With r2SCAN, we obtain for monoclinic BInO$_{3}$ (C2, No. 5) a formation energy of -2.18 eV/atom.

With r2SCANh, we obtain for monoclinic As$_{7}$Cu$_{23}$PoS$_{32}$Zn (Cm, No. 8) a formation energy of -0.30 eV/atom.